Computed values

HSE06 gives monoclinic ordered Cd0.4Zn0.6O (Cm) ([100] axis strained uniaxially by -1.2%) a largest Zn–ligand distance in the first coordination shell of 2.003 Å and an average lateral strain of 0.410 %. r²SCAN gives monoclinic SrZn2F6 (C2/m) (biaxially strained by +2.4% in the (001) plane) a largest Zn–ligand distance in the first coordination shell of 2.117 Å and an out-of-plane strain ε⊥ for the (001) orientation of -2.466 %. r²SCAN predicts that orthorhombic Y2RuNiZn (Imm2) (biaxially strained by +1% in the (001) plane) has a largest Zn–ligand distance in the first coordination shell of 2.635 Å and an out-of-plane strain ε⊥ for the (001) orientation of -0.966 %. r²SCAN predicts that monoclinic ordered HfPtZn0.5Hg0.5 (C2/m) (biaxially strained by +0.8% in the (001) plane) has a largest Zn–ligand distance in the first coordination shell of 3.248 Å and an out-of-plane strain ε⊥ for the (001) orientation of -0.729 %.